Calculated properties

Ti3PdNi2 [P4/mmm] by EAM (force field) (remark: doubtful: it relaxed to a cell whose proportions differ from the given one's by over 8%; without LO-TO splitting) -> highest-frequency Γ mode without LO–TO splitting 268 cm-1
TaWSSe3 [Cm] by HSE06+D3(BJ) -> electronic density of states near the Fermi level (within about 0.4 eV) 0.277 states/eV per atom
In3Ga3SSe5 [Cm], atomically thin sheet, thickness 1 layer by HSE06+D3 (remark: doubtful) -> E_vac − E_VBM 6.33 eV
SrAg2GaGe [I4mm], neutral point defect Ge_i, cell size N_atoms = 25 by r2SCAN -> electronic density of states near the Fermi level (within about 0.4 eV) 0.318 states/eV per atom
TiMoVO6 [P42nm], (100)-oriented surface, 4.7 Å thick film by HSE06 -> computed band gap 0.00 eV
BaMgCu [P4/nmm], neutral point defect V_Mg, 24-atom supercell, elemental reference states by WC (remark: doubtful: it relaxed to a cell whose proportions differ from the given one's by over 8%) -> formation energy E_f 1.43 eV
OsBr4 [Cmmm], Sb substituting for Os, 1 in 6 by LDA (remark: doubtful: it includes the strain energy of another functional's geometry) -> substitution energy E_sub -1.77 eV
LiCuIn2S4 [I-4] by DD-RSH-CAM -> computed largest energy gap near the Fermi level 2.605 eV, computed gap between the highest occupied and lowest unoccupied levels 2.605 eV
Mg2ZnO3 [Ama2], neutral point defect Mg_i, cell size N_atoms = 24 by r2SCAN -> largest displacement of a host atom 3.063 Å
MnP-type palladium monosilicide, point defect Ge_Pd, site fraction 1/16 by r2SCAN+SOC -> electronic density of states near the Fermi level (within about 0.4 eV) 0.313 states/eV per atom
Tl2Ga2S3Te [Pm] by r2SCAN -> lattice parameter along the a axis 5.041 Å, lattice parameter b 3.950 Å, c 10.43 Å, mass per unit volume 6.177 g/cm3, mean nearest-neighbour (NN) spacing 2.498 Å, average distance from Te to its 6 nearest neighbors 3.190 Å
PdPt5Cu4 [P2/m] by PET-OMat-S (machine-learned potential) -> E_f -0.08 eV atom⁻¹